Simulation summary

[DFT-r2SCAN] ordered W0.25Mo0.75 (space group Fm-3m, no. 225) (remark: doubtful: two programs disagree under PBEsol): reflectance at 589 nm = 55.69 %, n(589 nm) = 4.031, extinction coefficient at 589 nm = 3.328, extinction coefficient at 193 nm = 3.274
[DFT-r2SCAN] C15 NbCo2 (space group Fd-3m, no. 227), Ti at the Co position, 1 out of 16: reflectance at 589 nm = 59.61 %, n(589 nm) = 3.141, extinction coefficient at 589 nm = 3.736, n(193 nm) = 1.037, extinction coefficient at 193 nm = 2.630